rVV10 gives a freestanding sheet of Li2UBr6 (space group P-31c) (layer count 2) (remark: not the ground state; doubtful) a hole mass (harmonic mean over directions) of 5.561 m_e. r2SCAN gives an In-for-Bi substitution in Sr5Ga5Bi (space group P-6m2) (1 of 4 replaced) a substitution energy of 1.1 eV. HSE06 predicts that a Mn-for-Li substitution in Rb2LiAs (space group Cmcm) (1 of 8 replaced) has a calculated widest gap near the Fermi level of 0.447 eV, a calculated gap between filled and empty levels of 0.319 eV, a net spin moment of the cell of 4 μB and a largest spin moment on one atom of 4.065 μB. PET-OMat-S (machine-learned potential) gives Mn2CuAs2O8 (space group P-1) (remark: without LO-TO splitting) a highest zone-center phonon of 818 cm⁻¹. SevenNet-0 (machine-learned potential) gives Ni10HgAu (space group C2/m) a transverse speed of sound in a polycrystal of 2.072 km/s and an elastic Debye temperature of 302.8 K. r2SCAN predicts that Hf3Zr2S6Te4 (space group P1) has a density of states within about 0.4 eV of the Fermi level of 0.197 states/eV per atom. SCAN+rVV10 predicts that a Ga-for-Co substitution (6-fold site) in Ti4Co7Ge6 (space group Im-3m) (1 of 14 replaced) (remark: doubtful: it includes the strain energy of another functional's geometry) has a substitution energy of 3.5 eV. sX-LDA gives the (001) facet of RbAuSeS2 (space group C2/c) (film thickness 13.7 Å) an electron affinity of 3.3 eV. PBEsol+DMFT predicts that Mn2CoGe (space group F-43m) has a largest lasting moment of a d shell in the paramagnet of 3.313 μB and a largest instantaneous moment of a d shell of 3.518 μB. PBEsol+D3 predicts that the (311) facet of purple plague (gold dialuminide) (film thickness 5.4 Å) has a work function of 4.4 eV. HSE06 gives Ag2CuZn3 (space group Cmmm) a calculated band gap of 0.0 eV. HSE06 gives a Si-for-Ga substitution (site 1 of 2) in InGaAs2 (space group R3) (x_Si = 25%) a calculated gap between filled and empty levels of 0.000 eV. PBEsol predicts that the (001) facet of MnIr2Ni6 (space group P-1) (film thickness 10.8 Å) (remark: not the ground state) has a surface energy of 2.8 J/m². PBEsol gives a Pb-for-Ga substitution in Fe4Ir2GaGe (space group P-4m2) (1 of 4 replaced) a density of states within about 0.4 eV of the Fermi level of 0.645 states/eV per atom, a spin polarisation near the Fermi level of -23.20 % and a largest spin moment on one atom of 2.837 μB. HSE06 gives the (010) surface of Cd2SeTe (space group Pmc21) (7.7 Å film) a calculated smallest direct gap of 1.780 eV. PBEsol gives a Se-for-P substitution in Rh4SiP (space group R-3m) (1 of 4 replaced) a density of states within about 0.4 eV of the Fermi level of 0.513 states/eV per atom. LDA gives the (100) facet of Ca2MoO5 (space group C2) (film thickness 12.9 Å) (remark: doubtful: it includes the strain energy of another functional's geometry) a surface energy of 1.1 J/m². PBEsol predicts that MnGa2S2Se2 (space group P1) has a largest spin moment on one atom of 4.102 μB. r2SCAN+SOC predicts that MgTiCu4In2 (space group P4/mmm) has a density of states within about 0.4 eV of the Fermi level of 0.334 states/eV per atom. HSE12s gives Nb3Si2 (space group P4/mbm) a density of states within about 0.4 eV of the Fermi level of 0.446 states/eV per atom. HISS gives RbGaSbH (space group P3m1) a calculated band gap of 1.7 eV. PBEsol gives BaAlP2O8 (space group P-3m1) a formation energy of -2.6 eV per atom. PBEsol gives a S-for-N substitution (site 4 of 8) in Y3Sc5N8 (space group Cm) (1 of 16 replaced) a density of states within about 0.4 eV of the Fermi level of 0.080 states/eV per atom. PBEsol gives neutral H at an interstitial site in CoCN2 (cobalt cyanamide) (space group P6_3/mmc) (relative to the pure elements, supercell of 32 atoms) (remark: doubtful: the cells may differ in a second way, such as a distortion that only some of them made, so their differences needn't come from the stated change) a formation energy of -0.1 eV.